DFT results

HISS run on Ag2InBS4 in No. 82, (100) face, film 13.9 angstroms in thickness finished: ionization energy = 6.10 eV
r2SCAN meta-GGA run on FrKCl2 in No. 166, (11-20) face, film 7.0 angstroms in thickness finished: ionization energy = 5.61 eV
HISS run on MgPbSnSe3 in P3m1, (11-20) surface, 10.3 Å film finished: ionization energy = 4.94 eV
r2SCAN+D3(BJ)+SOC run on BaCa2Br6 in P-31m, (11-20) surface, 7.4 Å film finished: ionization energy = 7.09 eV